Computed values

4H-SiC [P6_3mc], vanadium substitutional on silicon adjacent to a chlorine substitutional on carbon, 4H polytype, charge -1, spin 3/2, on the hexagonal site of C and the hexagonal site of Si, about Cs symmetry, nucleus: C with 3 Si at 1.83 to 1.84 Å and 1 V at 1.99 Å, 1.99 Å from the atom with the most spin, mean of 3 alike by PBEsol on HSE06 geometries => isotropic ¹³C hyperfine coupling constant -6.92 MHz, ¹³C anisotropic hyperfine parameter b (A∥ = a + 2b) -0.71 MHz, Voronoi spin population of the atom 0.010 electrons
β-Si3N4 [P63/m], Al on Si's site next to interstitial H, net spin 1 μB at charge -1 and 0 μB at charge -2 by HISS (remark: one charge is never the lowest (negative U); it has rearranged away from the named sites; the pair isn't bound at some charges; such values missed their lab check) => relaxation energy in charge state -1, from the equilibrium geometry of charge state -2 2.37 eV, relaxation energy in charge state -2, from the equilibrium geometry of charge state -1 1.74 eV
SiClI2(ads) → SiI2(ads) + Cl(ads) on Ti5Si3(0001) with mixed Si/Ti termination by harmonic transition-state theory on rev-vdW-DF2 (remark: this method missed its lab check on barriers; the program warned about an electronic state; an earlier saddle may be higher; further bonds break past the saddle) => log10 of the rate constant of the forward reaction in s⁻¹ at 200 °C 10.9, log10 of the rate constant of the forward reaction in s⁻¹ at 300 °C 11.3, log10 of the rate constant of the forward reaction in s⁻¹ at 400 °C 11.5, log10 of the backward rate constant in site⁻¹ s⁻¹ at 300 °C and unit coverages -1.6
adsorbed N(CH3)3 on Al/Ru-terminated RuAl(110) by rev-vdW-DF2 => ZPE change on adsorption 0.07 eV, Bader charge on the adsorbate (net) 0.04 e, adsorbate-induced work function change, one adsorbate per 1.01 nm² -0.97 eV, highest adsorbate normal-mode frequency (harmonic approximation) 3029 cm-1
SiH3Cl(ads) → SiH3(ads) + Cl(ads) on MoSi2(112) (tetragonal, Si termination, I precoverage 5.6 nm⁻²), surface cell area 1.24 nm² by RPBE//rev-vdW-DF2 (remark: not checked against measurements; the surface itself rearranges; the search may have missed a lower arrangement of the layer) => ΔE of reaction with adsorbates at infinite separation 1.43 eV
pristine TiN(100), ordered monolayer of the carboxylic acid C12H25NO2 (R-COOH → RCOO* + ½ H2, R = 11-aminoundecyl), grafting density 4.48 molecules/nm², 2 per simulation cell by BEEF-vdW on rev-vdW-DF2 geometries (remark: not checked against measurements) => ΔE_rxn per molecule (vs uncoated surface + gas, negative if favourable) -2.89 eV, work function of the unfunctionalized surface 3.14 eV
fluorinated monoclinic HfO2(-111) with a surface F density of 18.3 × 10¹⁴ cm⁻², surface F atom (bonded to Hf; 0.5 Å below the adsorbate-free surface's top heavy atom) beside intact adsorbed PH3, 0.76 nm⁻² coverage by HSE06 ΔSCF on r2SCAN+rVV10 geometries (remark: its lab check passed, but had no case like this; the surface is metastable, as it has a lower form; a bond of the surface opens) => E_B(F 1s) (adsorbate-free surface E_vac = 0, calibrated to one experimental line) 691.19 eV
wurtzite Al0.75Sc0.25N with C on 2.08% of the anion sites and O on 2.08% of the anion sites, stress-free, one quasi-random Al36Sc12CN46O cell, lowest unconstrained path found for polarization reversal in 48 formula units by r2SCAN+rVV10 (remark: not checked against measurements) => switching barrier E_b 69.0 meV per formula unit
(CH3)3CNH2 adsorbed on ethylbenzene-precovered Mo(110) (1.7 PhEt/nm²), 1.75 nm² cell, PhEt: ethylbenzene by optB88-vdW//rev-vdW-DF2 (remark: the same calculation in rev-vdW-DF2 missed its lab check on clean surfaces; the search may have missed a lower arrangement of the layer) => ΔE_ads (negative for stable adsorption) -1.29 eV
c-Si, gallium–gold complex (GaSi–AuSi), charge -1, spin 1/2, about Cs symmetry, nucleus: Si with 4 Si at 2.36 Å, 3.83 Å from the atom with the most spin, mean of 2 alike by PBEsol on HSE06 geometries => Voronoi spin population of the atom 0.031 electrons
antipolar orthorhombic (Pbca) Hf0.5Zr0.5O2 with Lu on 6.25% of the cation sites and compensating vacancies on 1.56% of the O sites, clamped to the polar phase's (111) plane at -2% biaxial strain, in its own lowest orientation, one quasi-random Hf15Zr15Lu2O63 cell by PBEsol (remark: not checked against measurements) => short lattice constant of the pseudocubic cell 4.983 Å, intermediate edge length of the pseudocubic cell 5.051 Å, max(a_pc, b_pc, c_pc) 5.201 Å
Al3Ir [P6_3/mmc], freestanding 0.21 nm thick membrane with (11-20) surface orientation, made, conduction along [1-100] at 300 K, thickness of 1 atomic plane by r2SCAN (remark: not checked against measurements; partly reconstructed from the ideal cut) => width-normalized ballistic conductance 2.56 G₀/nm, specific ballistic conductance G_b/A 0.929 ×10¹⁵ S/m², ballistic conductance per unit area relative to bulk 3.97, conductivity relative to bulk at the same constant relaxation time 3.68
Al2O3 on As-terminated In0.5Ga0.5As(001), As atom (bonded to 3 As at 2.47 to 2.49 Å; 0.1 Å from the defect's centre; 8.4 Å into the In0.5Ga0.5As from the interface) at a Ga vacancy (charge +1; 8.4 Å into the In0.5Ga0.5As from the interface) in a stack by HSE06 ΔSCF (remark: atoms' shifts narrowly missed their lab check; one small model of the interface; the alloy is an ordered stand-in; atoms move off their sites) => ΔBE(As 3d) vs. the interior average of defect-free In0.5Ga0.5As 1.42 eV
ordered GeSe0.75S0.25 [P-1], platinum interstitial (Pt(i)), ordered alloy by HSE06 (remark: a lower state may be missing; spin-orbit coupling matters here, and is left out; less sure for a partly filled d or f shell; a charge may not be stable; this method missed its lab check) => charge-state transition level (2+/0) referenced to the VBM 0.27 eV, charge-state transition level (2+/0) under the CBM 1.20 eV
low-density a-InGaZnO4 model with ρ = 5.53 g·cm⁻³, O atom (bonded to 2 Ga and 1 Zn; 3.62 Å from the defect) at interstitial H (charge +1; as a hydroxyl; nearest metals Ga at 2.3 Å, Zn at 2.4 Å, Zn at 2.5 Å, Zn at 2.5 Å and Ga at 2.9 Å) by LAK on r2SCAN geometries (remark: such values missed their lab check; a learned potential made the glass) => ¹⁷O quadrupole coupling constant (C_Q) 4.80 MHz
amorphous oxide of In and Zn in the atomic ratio 5:1, In atom (bonded to 5 O and 1 H; to 6 O without the defect; 1.97 Å from the defect) at an O vacancy holding one H (charge +1; as H on metal; the missing O was bonded to 1 In and 2 Zn; nearest metals Zn at 1.8 Å, Zn at 1.9 Å, In at 2.0 Å, In at 3.2 Å and In at 3.7 Å) by r2SCAN (remark: not checked against measurements; a learned potential made the glass; without the cell's charged background, about 0.2 eV higher per unit of positive charge; with the core hole its sign may differ) => initial-state ΔBE(In 1s) vs. the In mean in the defect-free film 0.34 eV, initial-state In 1s core-level binding energy shift relative to the same atom in the defect-free structure 0.60 eV
reaction Ru(Me-amd)2(CO)2* → Ru(CH3NC(CH3)NCH2)(Me-amd)(CO)2* + H* on Ru(10-15) precovered with 11.8 H per nm², 1.69 nm² cell, Me-amd: N,N'-dimethylacetamidinate by harmonic transition-state theory on RPBE//rev-vdW-DF2 (remark: an adsorbed state may be short-lived; may be too fast, as any rise to the separated fragments isn't counted) => log10 of the rate constant of the forward reaction in s⁻¹ at 200 °C 4.8, log10 of the rate constant of the forward reaction in s⁻¹ at 300 °C 6.4, log10 of the rate constant of the forward reaction in s⁻¹ at 400 °C 7.5
pristine AlN(10-10), ordered monolayer of the alcohol C8H18O (R-OH → RO* + H*, R = octyl, H* on a surface anion), grafting density 4.32 molecules/nm², 2 per simulation cell by r2SCAN+rVV10 on rev-vdW-DF2 geometries (remark: not checked against measurements) => ΔE_rxn per molecule (vs uncoated surface + gas, negative if favourable) -3.91 eV
polar orthorhombic (Pca21) HfO2 with Y on 6.25% of the cation sites and compensating vacancies on 1.56% of the O sites, clamped to the polar phase's (001) plane at +1% biaxial strain, in its own lowest orientation, one quasi-random Hf30Y2O63 cell by r2SCAN+rVV10 => crystal volume per cation-sublattice site 33.74 Å^3, average in-plane normal stress, (σ_1 + σ_2)/2, tension positive 2.4 GPa
aqueous-phase scission of the Si-O linkage by OH⁻ in the Si(CH3)(OH)2-OSiH3 cluster representing an organosilicate low-κ dielectric, no further explicit solvent waters, etchant at 1 M, associative pathway by DLPNO-CCSD(T)/CBS//B3LYP-D4 plus ωB97M-V/SMD solvation (remark: this method missed its lab check; with so few waters the separated reactants lie too high, so the etchant seems too reactive) => ΔG of the reactant complex vs. separated reactants (25 °C) -47.8 kJ mol⁻¹, Gibbs free energy of the first transition state (Si-O bond formation) relative to the separated reactants at 25 °C 12.3 kJ mol⁻¹, Gibbs free energy of the intermediate (adduct) relative to the separated reactants at 25 °C -19.9 kJ mol⁻¹, free energy of the second transition state (Si–O bond breaking) relative to the isolated reactants at 25 °C -7.9 kJ mol⁻¹, ΔG of the product complex vs. separated reactants (25 °C) -43.3 kJ mol⁻¹
amorphous oxide of In and Zn in the atomic ratio 1:2, Zn atom (bonded to 4 O; 2.73 Å from the defect) at an O vacancy with one H 2.5 Å away (charge -1; as H on metal; the missing O was bonded to 1 In and 3 Zn; the metals nearest to the vacant site are In at 1.6 Å, Zn at 1.8 Å, Zn at 1.8 Å, Zn at 2.1 Å and In at 3.4 Å) by HSE06 on r2SCAN geometries (remark: such values missed their lab check; a learned potential made the glass; it may ionize in a larger cell; metals trap two of the electrons, and in HSE06 such forms are almost never as stable as charge +1) => ⁶⁷Zn quadrupole coupling constant (C_Q) 24.3 MHz
hydrogen-free a-SiOC containing 9 at.% carbon (Si42C10O64 cell), reaction Si-O + CH3OH → Si-OCH3 + H-O of one molecule with one Si-O bond, at the TS for cleavage of one typical Si–O bond (length 1.63 Å, Si–O–Si angle 134°, Si center bound to 4 O, departing O to 2 Si) by r2SCAN+rVV10 (remark: the glass is a bond-switching model) => atoms-in-molecules (AIM) charge on the Si undergoing attack 3.25 e, Bader charge on the leaving O atom -1.53 e, Bader charge of the molecule-derived O -1.31 e, Bader charge q(H) of the transferred atom 0.64 e
wurtzite GaN [P6_3mc], vacancy–manganese complex (VN–MnGa), charge +2, spin 3/2, about Cs symmetry, nucleus: Mn with 3 N at 1.90 to 1.91 Å, part of the defect and with the most spin by PBEsol on HSE06 geometries (remark: may be spin-contaminated) => Voronoi spin population of the atom 3.293 electrons
Si2H6 adsorbed on Ru/Si-terminated CsCl-type RuSi(110) precovered with 2.1 tmm per nm², 0.97 nm² cell, tmm: trimethylenemethane by rev-vdW-DF2 (remark: an adsorbate has partly split; it may split as it lands) => Bader charge on the adsorbate (net) 0.23 e, work function change upon adsorption, ΔΦ 0.01 eV, highest adsorbate normal-mode frequency (harmonic approximation) 2104 cm-1